{"formula": "Y2O2BrI", "sg": "P4mm, #99", "case": "two-dimensional structure, 1-layer", "xc": "rVV10", "energy of cleavage [J m⁻²]": 0.32}